DFT results

Task: estimate the HSE06 result for V_O near the SiO2/Si0.75Ge0.25(001) interface, Si0.75Ge0.25 strained to Si (at a depth of 2.7 Å in amorphous SiO2 from interface 1, 2-fold coordinated by Si) (remark: one site in one model; one charge is only metastable; not converged with the cell's size; this method missed its lab check).
Answer: transition level above valence band of Si0.75Ge0.25 (+2/+1) -0.62 eV, transition level below conduction band of Si0.75Ge0.25 (+2/+1) 1.54 eV, transition level above valence band of amorphous SiO2 (+2/+1) 3.28 eV, transition level below conduction band of amorphous SiO2 (+2/+1) 4.19 eV, transition level above valence band of Si0.75Ge0.25 (+2/0) -1.78 eV and transition level below conduction band of Si0.75Ge0.25 (+2/0) 2.69 eV